crystal, symmetry, case, method, remark, result
anatase TiO₂, -, "Al–vacancy complex (Al_Ti–V_O), charge +2, spin 1/2, about C1 symmetry", PBEsol on HSE06 geometries, the defect's images may have set the spin's place, net spin magnetization summed over all Al sites 0.00 electrons; net spin magnetization summed over all O sites 1.07 electrons; net spin magnetization summed over all Ti sites -0.07 electrons
quartz (SiO₂), #154, "Al–As complex (Al_Si–As_Si), charge -1, spin 1/2, about C1 symmetry", DD-PBE0 on HSE06 geometries, this charge is never the stable one, net spin magnetization summed over all Al sites 0.00 electrons; net spin magnetization summed over all As sites 0.42 electrons; net spin magnetization summed over all O sites 0.57 electrons; net spin magnetization summed over all Si sites 0.01 electrons